Crystal & Space group & Case & Theory & Remark & Energy of substitution [eV] \\
\hline
InGa2P2As & P3m1 & N substituting for P (next to 4 Ga), 1 in 8 & LAK & doubtful: it includes the strain energy of another functional's geometry & 1.87 \\
ZrSn$_3$Se$_8$ & P-3m1, no. 164 & I substituting for Se (next to 3 Sn), 1 out of 24 & PBE+rVV10L & doubtful: it includes the strain energy of another functional's geometry & -0.47 \\
InGaN2 & P3m1 & C substituting for N (site 2 of 6), 1 in 18 & AM05 & doubtful: it includes the strain energy of another functional's geometry & 3.52 \\
thorium diantimonide (ThSb$_2$) & Cmme, no. 67 & Pb substituting for Sb (5-fold site), +1.5% biaxial strain in the (110) plane, 1/16 doping & GGA-PBEsol & - & 1.34 \\
Mg$_2$SnSiN$_4$ & I-4, no. 82 & Ga substituting for Sn, 1 out of 4 & GGA-PBE & - & 0.61 \\
cuprite (cuprous oxide) & - & Mn substituting for Cu, 1 out of 16 & GGA-PBE & doubtful: it includes the strain energy of another functional's geometry & -0.32 \\
Hf3ZrSe8 & P2/m & P substituting for Se (site 2 of 4), 1 in 16 & DFT-LDA & doubtful: it includes the strain energy of another functional's geometry & 1.72 \\
CoAg3Al6 & P3m1 & Pb substituting for Al (next to 1 Co), 1 in 18 & LAK & doubtful: it includes the strain energy of another functional's geometry & 1.56 \\